With PBEsol+DMFT at 600 K with a fixed double counting, we obtain for Mn2Mg3LiTe6 (space group P1, triclinic) (double counting: fixed, kelvin: 600) a spectral weight on magnetic ions normalised to the total at the poorer edge of the DMFT energy gap, assigned 0 if there is no gap or a broad band sets it of 0.0 %. Calculations on Ga2Hg5Ge2Se11 (space group P1, triclinic) with r2SCAN meta-GGA yield a calculated VBM–CBM gap of 1.22 eV. Calculations on Ta3C2Te2 (space group P-3m1, trigonal) with r2SCAN+rVV10 yield a formation energy from the elements of -0.51 eV per atom. With r2SCAN meta-GGA, we obtain for CuRb2Cl6 (space group C2/c, monoclinic) an atomic volume of 32.1 A^3/atom. With a study of an altermagnet's splitting in HSE06 (with r2SCAN+rVV10's k-mesh correction), we obtain for RuYO3 (space group Pnma, orthorhombic) a mean altermagnetic spin-splitting energy calculated with the HSE06 hybrid functional of 0.022 eV. With DFT (PBE), we obtain for MgNi7H4 (space group I4/mmm) a formation energy from the elements of -0.06 eV per atom. Calculations on RaRbTeI (space group F-43m, cubic) with r2SCAN meta-GGA yield a net spin moment of 0.00 Bohr magnetons per atom. With r2SCAN meta-GGA, we obtain for MgAl2Te4 (space group I-4) a formation energy from the elements of -0.72 eV per atom. With r2SCAN meta-GGA, we obtain for lead manganite (space group P63mc, hexagonal) a formation energy from the elements of -1.69 eV per atom. Calculations on PdMnKF5 (space group Amm2, orthorhombic) (element: Pd) with r2SCAN+U+V yield an average linear-response Hubbard U (r2SCAN) of 4.95 eV and an average intersite interaction V with the ligands from r2SCAN linear-response theory of 1.34 eV. With vdW-DF-cx, we obtain for SnCdCa2S4 (space group I4/mmm, tetragonal) an atomic volume of 22.3 A^3/atom. With diffusion Monte Carlo on cohesion (with LDA's fixed nodes, against r2SCAN), we obtain for Cs2LiScBr6 (space group R-3m) a ΔE_coh (DMC − DFT) of 0.09 eV per atom.